Crystal & Symmetry & Case & Theory & Electronic DOS in a window of about ±0.4 eV centered on the Fermi energy [states/eV per atom] \\
\hline
Sc₃Pd₇ & P1̄, No. 2 & Cd_Pd (site 4 of 4), 1 out of 21 & HISS & 0.233 \\
TiNb₃ & Fm3̄m, No. 225 & neutral V_Nb (next to 4 Nb and 4 Ti), 32-atom host supercell & v2-sregTM & 1.534 \\
ZrTi₂TaN₄ & P2/m, No. 10 & Sn_Zr, 1 out of 4 & DFT (LDA) & 0.412 \\
B8 AlP & - & S_P, 1 out of 24 & DFT-PBEsol & 0.132 \\